Q: What does HSE06 give for an iron substitutional on silicon (Fe(Si)) in 4H-carborundum (P63mc, hexagonal) (4H polytype, charge +2, spin 1, on the hexagonal site of Si, about C3v symmetry, nucleus: C with 1 Fe at 1.91 Å and 3 Si at 1.92 to 1.93 Å, 1.91 Å from the atom with the most spin, mean of 3 alike) (remark: may be spin-contaminated)?
A: The isotropic HFCC for ¹³C is -12.1 MHz, the ¹³C anisotropic hyperfine parameter b (A∥ = a + 2b) is -6.19 MHz, the Voronoi spin population of the atom is -0.155 electrons, the s-orbital spin population in the atom's PAW sphere is -0.007 electrons and the atomic p spin population ρp (PAW sphere) is -0.101 electrons.